Calculated properties

trigonal Co2AlSn2 in P-3m1, no. 164 by r²SCAN => calculated band-gap energy 0.00 eV
NbMoPt6 in P4/mmm by GGA-PBEsol => net spin moment 0.33 μ_B/atom
tetragonal Ag3Ni2F7 in I4/mmm, no. 139, under an applied pressure of 16 GPa by PBEsol+DMFT => largest paramagnetic-state d-shell local moment at long times 1.909 μB, maximum instantaneous local moment of a d shell 1.932 μB
trigonal AlGeSb in P-3m1, no. 164, in the unit cell of GaGeSb by GGA-PBEsol => density of electronic states g(E) within roughly 0.2 eV on either side of the Fermi level 0.072 states/eV per atom
MgB2GeO6 in R-3 by r²SCAN => directional harmonic mean hole mass ⟨1/m_h*⟩⁻¹ 1.444 m_e
tetragonal Fe2NiZnN in P4/mmm, no. 123 by HSE => density of electronic states g(E) within roughly 0.2 eV on either side of the Fermi level 0.244 states/eV per atom, spin polarization ratio near the Fermi energy -69.19 %, maximum spin magnetic moment on a single atom 2.793 μB
Kr in P63/mmc by r²SCAN => calculated band-gap energy 8.05 eV; vs measured: Kr (solid, Fm-3m): band gap 11.6 eV (single crystal)
Co2Pt2Ni in Imm2, -0.75% biaxial strain in the (001) plane by r²SCAN => calculated band-gap energy 0.00 eV